Calculated properties

compound, symmetry, case, experiment, method, remark, result
TiRhZn, P-3m1, (11-20) surface, -, r²SCAN, -, adsorption energy of CO by r2SCAN -2.26 eV
Sc6AsS3, #12, -, -, r²SCAN, -, bulk modulus 80 GPa
SnCu4, #87, (121)-oriented surface, -, RPBE, -, adsorption energy of H by RPBE -0.13 eV
UNaCl6, #12, -, -, r2SCAN+rVV10, -, formation energy -2.05 eV/atom
ZrSi2O6, C2/c, (100) surface, -, r²SCAN, -, surface energy 1.35 J/m2
Pd2KSe3, #164, -, -, r²SCAN, -, density 5.24 g/cm³; energy above competing phases 5 meV/atom; cohesive energy 3.47 eV/atom
Rh3Ni3MgP4, #187, -, -, GGA-PBEsol, -, density 7.59 g/cm³; energy above competing phases 21 meV/atom; states at Fermi level 0.41 per eV per atom
InBiBa2Se5, #36, -, band gap 1.4 eV, HSE06, -, calculated band gap 1.82 eV
Fe2Pd6Cu, Fmmm, (010) surface, -, r²SCAN, -, work function 4.70 eV
Na2VO3, C2/m, -, -, r2SCAN+rVV10, the magnetic order is undecided, largest atomic moment 0.81 μB; magnetisation 0.18 T; lead of parallel spins over the best other order 0.0 meV per magnetic atom
IrPSe, P213, (100) surface, -, r²SCAN, -, ionization energy 5.26 eV
NiEr2BaO5, #71, -, -, r2SCAN+U, -, shear modulus 81 GPa; Young's modulus 206 GPa
Ga2Ca2O5, #46, -, -, r²SCAN, -, bulk modulus 145 GPa
Hf3Lu4O12, #2, -, -, "an optimally tuned hybrid (PBE-based, with a spin-orbit correction)", -, "calculated excess of the least direct gap over the band gap, by the optimally tuned hybrid 0.00 eV"
Ga3Co2Na, #63, (100)-oriented surface, -, RPBE, -, adsorption energy of N by RPBE 0.53 eV
InCu2O4, #88, -, -, r²SCAN, -, shear modulus 69 GPa; Young's modulus 183 GPa